{"formula": "SrAu2SiSe4", "sg": "C2221", "case": "carriers: electrons", "xc": "HSE06", "electron mass in HSE06, in the lightest direction [mₑ]": 0.25, "electron mass in HSE06, in the heaviest direction [mₑ]": 0.44, "assured density-of-states mass of the electrons in HSE06 [mₑ]": 0.30, "complexity factor of the electrons in HSE06": 1, "assured complexity factor of the electrons in HSE06": 1, "least vertical distance from the electrons' band to the next, near its edge, in HSE06 [eV]": 0.92}
{"formula": "Li3VO4", "sg": "Pmn21", "case": "carriers: both", "xc": "HSE06", "electron mass in HSE06, in the lightest direction [mₑ]": 11.88, "electron mass in HSE06, in the heaviest direction [mₑ]": 34.67, "assured density-of-states mass of the electrons in HSE06 [mₑ]": 10.06, "complexity factor of the electrons in HSE06": 1.5, "assured complexity factor of the electrons in HSE06": 1.5, "least vertical distance from the electrons' band to the next, near its edge, in HSE06 [eV]": 0.00}
{"formula": "chalcopyrite AGS", "case": "carriers: electrons", "xc": "HSE06", "electron mass in HSE06, in the lightest direction [mₑ]": 0.20, "electron mass in HSE06, in the heaviest direction [mₑ]": 0.21, "assured density-of-states mass of the electrons in HSE06 [mₑ]": 0.20, "complexity factor of the electrons in HSE06": 1, "assured complexity factor of the electrons in HSE06": 1, "least vertical distance from the electrons' band to the next, near its edge, in HSE06 [eV]": 1.38}